transition-state theory on r²SCAN+rVV10 with PBEsol's prefactor run on isolated Nb(ads) at step B (triangular microfacet) of Rh(111) (remark: this method missed its lab check on barriers; the adatom is metastable, as it's lower once it enters or rearranges the surface; the slab's magnetism may be an artefact) finished: rate per path of descending the step by a hop (25 °C) = 24 s⁻¹, rate per path of descending the step by a hop (100 °C) = 3700 s⁻¹, rate per path of descending the step by a hop (250 °C) = 1.2e+06 s⁻¹, rate per path of descending the step by a hop (400 °C) = 2.8e+07 s⁻¹